Computed values

r2SCAN+D3(BJ) gives ZrSn2Se6 in P-31m a ΔE_f of -0.75 eV/atom.
DFT (LDA) predicts that Sc2S3 in Fddd (remark: doubtful: it includes the strain energy of another functional's geometry) has a ΔE_f of -2.15 eV/atom. Measurements on it find a formation enthalpy of -1171.5 kJ/mol (298 K).
r2SCAN+rVV10 predicts that InSbSe in Pm, #6 has a ΔE_f of -0.41 eV/atom.
DFT-r2SCAN gives TaVMoC2 in R3m, #160 a ΔE_f of -0.47 eV/atom.
DFT-HSE06 gives InGaNAs in Cm (remark: doubtful: it includes the strain energy of another functional's geometry) a ΔE_f of 0.03 eV/atom.
DFT-PBEsol gives Sn3Ge4 in C2/m, #12 a ΔE_f of 0.03 eV/atom.
DFT-r2SCAN predicts that Mg6STeSe4 in C2/m, #12 has a ΔE_f of -1.39 eV/atom.
DFT-HSE06 gives LaAuO3 in P21/m a ΔE_f of -1.90 eV/atom.
DFT-r2SCAN predicts that ordered AlSb0.5P0.5 in I-42d, #122 has a ΔE_f of -0.35 eV/atom.
DFT-r2SCAN gives Hf2RuSi2 in P4/mbm, #127 a ΔE_f of -0.93 eV/atom.
r2SCAN+D3(BJ) predicts that a sheet of CaBi2S4 in R-3m (1 layer) has a ΔE_f of -1.03 eV/atom.
DFT-r2SCAN gives Zr3Se4Te2 in C2/m (remark: doubtful: it includes the strain energy of another functional's geometry) a ΔE_f of -1.40 eV/atom.
DFT-PBEsol predicts that lithium hexafluorotitanate in P-31m, #162 has a ΔE_f of -3.27 eV/atom.
DFT-r2SCAN gives Rb2WClI5 in I4mm, #107 a ΔE_f of -1.03 eV/atom.
vdW-DF3-opt1 gives Ag3Cu2 in R-3m, #166 (remark: doubtful: it includes the strain energy of another functional's geometry) a ΔE_f of 0.09 eV/atom.
DFT-HSE06 predicts that titanium monoselenide in P-6m2, #187 (remark: doubtful: it includes the strain energy of another functional's geometry) has a ΔE_f of -1.28 eV/atom. As measured, TiSe (phase not stated) has a formation enthalpy of -222 kJ/mol (298.15 K, provisional value, uncertainty 42 kJ/mol, phase homogeneity range uncertain, calorimetry).